First-principles data

[r2SCAN+rVV10] hexafluoroacetylacetone (enol) adsorbed on fluorinated rutile TiO2(110), with 5.2 terminal F and 5.2 bridging F per nm², intact molecule, surface coverage 0.87 nm^-2 (remark: the surface is metastable, as it has a lower form): minimum nonbonded F(ads)···Ti(surf) distance = 3.69 Å